Calculated properties

At the vdW-DF-C09 level, a sheet of Cr2PdTe6 (P-31m) (1 layer) shows a mean density of states in a window of roughly ±0.2 eV centred on E$_F$ of 0.401 states/eV per atom, a spin polarization near the Fermi level of 51.29 % and a maximum local spin moment of 2.775 μB.

At the HSE06 hybrid DFT level, Sn$_2$In$_3$Mg(010) surface (No. 65) (film thickness 14.3 Å) (remark: doubtful) shows a mean density of states in a window of roughly ±0.2 eV centred on E$_F$ of 0.438 states/eV per atom.

According to DFT-LDA, the (11-20) surface of KTiS2 (R3m) (5.3 Å film) has a mean density of states in a window of roughly ±0.2 eV centred on E$_F$ of 0.455 states/eV per atom.

According to HSE06+D3(BJ), a 2D form of scandium(I) chloride (No. 166) (2 layers thick) has a mean density of states in a window of roughly ±0.2 eV centred on E$_F$ of 1.056 states/eV per atom.

At the r2SCAN meta-GGA level, the (100) surface of BaIr2Sn2 (P4/nmm) (6.8 Å film) shows a mean density of states in a window of roughly ±0.2 eV centred on E$_F$ of 0.478 states/eV per atom.

According to vdW-DF3-opt1, a sheet of ZrMo2Se4Te2 (Cm) (2 layers) has a mean density of states in a window of roughly ±0.2 eV centred on E$_F$ of 0.493 states/eV per atom.

According to DFT-LDA, the (10-10) surface of Zr3Pt2PdZn3 (P-62m) (6.2 Å film) has a mean density of states in a window of roughly ±0.2 eV centred on E$_F$ of 0.900 states/eV per atom.

According to r2SCAN meta-GGA, InPt$_8$(001) surface (No. 139) (film thickness 3.9 Å) has a mean density of states in a window of roughly ±0.2 eV centred on E$_F$ of 1.156 states/eV per atom.

According to HSE06 hybrid DFT, a film with its surfaces parallel to the (100) planes of Ga$_3$ZnY (≈8 Å thick, Ga → In substitution at the outermost Ga sites) has a mean density of states in a window of roughly ±0.2 eV centred on E$_F$ of 0.294 states/eV per atom.

According to MVS, Heusler AlRh$_2$Mn(110) surface (film thickness 8.4 Å) has a mean density of states in a window of roughly ±0.2 eV centred on E$_F$ of 0.511 states/eV per atom, a spin polarization near the Fermi level of 20.45 % and a maximum local spin moment of 4.209 μB.

At the rMS-RPBEl level, SnInPd$_4$Ca$_2$ (No. 164) shows a mean density of states in a window of roughly ±0.2 eV centred on E$_F$ of 0.467 states/eV per atom.

According to HSE06 hybrid DFT, the (100) surface of PtNi4Cu4 (I4/mmm) (7.6 Å film) has a mean density of states in a window of roughly ±0.2 eV centred on E$_F$ of 0.268 states/eV per atom, a spin polarization near the Fermi level of -4.47 % and a maximum local spin moment of 1.039 μB.

According to HISS, the (110) surface of Pd2Al (I4/mmm) (14.5 Å film) has a mean density of states in a window of roughly ±0.2 eV centred on E$_F$ of 0.261 states/eV per atom.

At the HSE06 hybrid DFT level, CrW$_3$B$_4$(100) surface (No. 44) (film thickness 7.7 Å) shows a mean density of states in a window of roughly ±0.2 eV centred on E$_F$ of 0.445 states/eV per atom.

At the r2SCAN meta-GGA level, the (100) surface of TaIrNiZn (I-4m2) (5.8 Å film) shows a mean density of states in a window of roughly ±0.2 eV centred on E$_F$ of 0.772 states/eV per atom.

According to r2SCAN+SOC, the (110) surface of HfZr4C5 (I4/mmm) (9.3 Å film) has a mean density of states in a window of roughly ±0.2 eV centred on E$_F$ of 0.140 states/eV per atom.